Calculated properties

## tetragonal AgPt₂Zn₂ (No. 127)
PET-MAD-S 1.6 (machine-learned potential) results
C11: 152.9 GPa
C12: 158.4 GPa
C13: 100.5 GPa
C33: 239.7 GPa
C44: 51.84 GPa